Calculated properties

OFR2 run on α-Nb₂C (Pnma), Ta_Nb defect (site 2 of 2), 1 in 16 finished: electronic DOS in a window of about ±0.4 eV centered on the Fermi energy = 0.426 states/eV per atom
r²SCAN run on Mo₂IrNiGe₂(001) slab (P4̄m2), 12.6 Å film finished: electronic DOS in a window of about ±0.2 eV centered on the Fermi energy = 0.638 states/eV per atom, spin polarisation near the Fermi level = 4.10 %, max. atomic spin moment ms = 0.921 μB
HISS run on Ga₃N₂P(010) slab (Cmc2₁), 8.8 Å film finished: computed direct gap Eg,dir = 3.109 eV
PBEsol+D3(BJ) run on Ba2Se3 (P-1), (010) surface, 19.6 Å film finished: ionization potential = 3.50 eV